{"compound": "bimolecular gas-phase exchange NbH3F2 + BH3 → NbH4F + BH2F", "method": "ωB97M-V//ωB97X-D3(BJ)", "remark": "not checked against measurements", "ΔrH(298 K) [kJ mol⁻¹]": 79.3, "reaction Gibbs energy ΔrG at 100 °C and 1 bar [kJ mol⁻¹]": 70.1, "reaction Gibbs energy ΔrG at 200 °C and 1 bar [kJ mol⁻¹]": 67.6, "reaction Gibbs energy ΔrG at 300 °C and 1 bar [kJ mol⁻¹]": 65.2, "reaction Gibbs energy ΔrG at 400 °C and 1 bar [kJ mol⁻¹]": 62.8}